Computed values

Q: What does r²SCAN50 give for Ga_{Hg} in ordered Mg0.25Cd0.5Hg0.25Te (space group I-42m) (1 in 4) (remark: doubtful)?
A: The net spin moment of the cell is 1 μB.